First-principles data

Q: What does r²SCAN+DMFT on the frontier bands at 600 K, paramagnetic give for calcite-type vanadium borate [R-3c, No. 167]?
A: The Eg (paramagnetic, frontier-band DMFT) is 2.89 eV and the frontier-band DMFT long-time local moment is 2 μ_B.

Q: What does r²SCAN+DMFT on the frontier bands at 600 K, paramagnetic give for Ge2VO6 [C2/c, No. 15]?
A: The Eg (paramagnetic, frontier-band DMFT) is 2.83 eV and the frontier-band DMFT long-time local moment is 1 μ_B.